Calculated properties

| formula | case | theory | remark | standard deviation of per-atom In 1s binding-energy shifts in the initial-state approximation [eV] | lowest initial-state In 1s core-level shift (CLS) with respect to the mean binding energy [eV] | largest upward shift of the In 1s core-level binding energy from its site-averaged value (initial-state model) [eV] |
|---|---|---|---|---|---|---|
| amorphous InGaZnO4 with a low mass density of 5.53 g cm⁻³ | 24 In atoms, defect-free quenched configuration #2 | r2SCAN meta-GGA | not checked against measurements; a learned potential made the glass | 0.19 | -0.34 | 0.41 |